Crystal, Case, Theory, Remark, Average magnitude of the ⁷¹Ga quadrupole coupling constant C_Q over all Ga atoms [MHz], Mean absolute ⁷¹Ga quadrupolar coupling constant C_Q over the 26 sites coordinated by 4 O atoms [MHz], Mean absolute ⁷¹Ga quadrupolar coupling constant C_Q over the 18 sites coordinated by 5 O atoms [MHz], Mean absolute ⁷¹Ga quadrupolar coupling constant C_Q over the 4 sites coordinated by 6 O atoms [MHz]
amorphous oxide of In and Ga in the atomic ratio 1:2, "48 Ga atoms, sample 3, generated by quenching, no defect introduced", HSE06 on r2SCAN geometries, such values missed their lab check; a learned potential made the glass, 17.6, 18.1, 18.0, 12.3